hydroxylated monoclinic HfO2(001), with 7.6 bridging OH per nm², then modified (OH replaced by Cl: 0.9 per nm²), recoil ejection of HfCl from the surface, single trajectory, E_recoil = 18.21 eV, HfCl with its bridging ligands kicked collectively along the outward normal, 5 Hf–O + 1 Cl–Hf bonds to the surface, Hf depth 1.80 Å below the top atom, cell area 1.06 nm², 0 K, leaving fragment = kicked atoms + ligands still attached − any lost by r2SCAN molecular dynamics (remark: may be off, as the trajectory didn't conserve energy well) → kinetic energy of the departing fragment along the surface normal at t = 13.3 fs 16.09 eV, kinetic energy of the departing fragment along the surface normal at t = 26.8 fs 13.28 eV, kinetic energy of the departing fragment along the surface normal at t = 41.8 fs 10.52 eV, kinetic energy of the departing fragment along the surface normal at t = 59.8 fs 7.71 eV, kinetic energy of the departing fragment along the surface normal at t = 80.8 fs 4.64 eV, kinetic energy of the departing fragment along the surface normal at t = 107.8 fs 3.14 eV
fluorinated α-Al2O3(0001), with 5.1 terminal F and 5.1 bridging F per nm², recoil ejection of AlF from the surface, kick along the outward normal to the group AlF as a whole with ligands that it shared with its neighbours, which has 5 Al-O and 2 F-Al bonds to the surface and whose Al lies 3.24 Å below the highest atom, 1.37 nm² cell at 0 K, one trajectory after a recoil of 33.07 eV, the departing fragment being the kicked atoms with any ligands that hung on them, less any that have broken away by r2SCAN molecular dynamics → kinetic energy of the departing fragment along the surface normal at t = 37.67 fs 12.44 eV, kinetic energy of the departing fragment along the surface normal at t = 44.59 fs 9.58 eV, kinetic energy of the departing fragment along the surface normal at t = 53.11 fs 6.63 eV, kinetic energy of the departing fragment along the surface normal at t = 64.49 fs 3.99 eV, kinetic energy of the departing fragment along the surface normal at t = 78.71 fs 2.07 eV, kinetic energy of the departing fragment along the surface normal at t = 97.52 fs 1.08 eV